With HSE, we obtain for a vacancy on the lanthanum sublattice (VLa) in monoclinic lanthanum tantalate (space group P21/c) a transition level above valence band (+3/+2) of 0.57 eV.
With r²SCAN+rVV10 shifted to the HSE06 gap, we obtain for orthorhombic RuOF2 (space group Immm) a refractive index at 589 nm (along a) of 2.03, a refractive index at 589 nm (along b) of 9.65 and a refractive index at 589 nm (along c) of 1.80.